First-principles data

formula	space group	case	functional	remark	result
antipolar orthorhombic (Pbca) Hf0.5Zr0.5O2 with Al on 6.25% of the cation sites and P on 6.25% of the cation sites	-	stress-free, one quasi-random Hf14Zr14Al2P2O64 cell	HSE06 on r²SCAN+rVV10 geometries	not checked against measurements	energy relative to the polar Pca21 phase 42.9 meV per formula unit
monoclinic hafnium(IV) oxide	P21/c	La–F defect pair (La_{Hf}–F_{i}), ground-state structure at each charge state q	r2SCAN meta-GGA	not checked against measurements	lowest principal value of the elastic dipole (positive if it expands the crystal) (charge -2, Fermi level at the valence band top) 18.9 eV; middle principal value of the elastic dipole (positive if it expands the crystal) (charge -2, Fermi level at the valence band top) 22.3 eV; highest principal value of the elastic dipole (positive if it expands the crystal) (charge -2, Fermi level at the valence band top) 29.6 eV